Computed values

| Crystal | Space group | Method | Unscreened plasma energy of free electrons [eV] | Least unscreened plasma energy over polarisations [eV] | Lowest plasmon [eV] | Plasmonic quality −ε1/ε2 at 633 nm | Sunlight absorbed by an opaque piece [%] | Daylight through a 10 nm film [%] |
|---|---|---|---|---|---|---|---|---|
| Ca3AgGa3Sn2 | P-62m | r2SCAN meta-GGA | 3.42 | 3.24 | 13.15 | 0.29 | 39 | 18 |